| crystal | symmetry | case | method | remark | ΔE‡_diss(H₂*, r²SCAN) [eV] | energy of dissociatively adsorbed H₂ with adjacent fragments, using the r²SCAN functional [eV] | r2SCAN transition-state energy for H₂ dissociation [eV] |
|---|---|---|---|---|---|---|---|
| FeCoSi₂ (iron cobalt silicide) | P2₁, no. 4 | (100) surface | r2SCAN | on (100), next to Co | 0.15 | -0.60 | -0.54 |
| (110)-oriented intermetallic Fe₄Co surface | I4/mmm, no. 139 | - | r2SCAN | on (110), next to Fe | 0.00 | -1.51 | -0.35 |